Computed values

Q: What does DD-PBE0 on HSE06 geometries give for a nearest-neighbor Ta$_{Zr}$–Ge$_{Zr}$ pair in baddeleyite (zirconia) (charge 0, spin 1/2, about C1 symmetry, nucleus: Zr with 7 O at 2.05 to 2.28 Å, 3.65 Å from the atom with the most spin) (remark: not checked against measurements; this charge is never the stable one)?
A: The quadrupole interaction constant eQV_zz/h for zirconium-91 is -20.3 MHz.